Calculated properties

ZrRuIrZn in Pmmm by r²SCAN → elastic stiffness C11 258 GPa, elastic stiffness C12 174 GPa, elastic stiffness C13 201 GPa, elastic stiffness C22 281 GPa, elastic stiffness C23 140 GPa, elastic stiffness C33 291 GPa
Au1 Ba1 Bi1 Te3 in P2₁/m, monoclinic by r2SCAN+rVV10 → elastic stiffness C46 -0.2 GPa